DFT results

compound  system  theory  remark  K–Si bond-stretching force constant (closest Si atom among the neighbours of K and of its original site) [eV/Å²]  K–Si stretching force constant for the 2nd nearest Si atom among the neighbors of K and of its initial site [eV/Å²]  radial force constant for the 3rd to 4th shortest K–Si contacts (counting Si atoms neighbouring K or its unrelaxed site) [eV/Å²]
silicon  K$_\text{Si}$ center, q = 0, 1 unpaired e⁻, off-site K  hybrid DFT (HSE06)  from a small supercell, whose images affect the defect strongly; rough, as an atom is too loosely held to be harmonic  3.0  3.3  2.4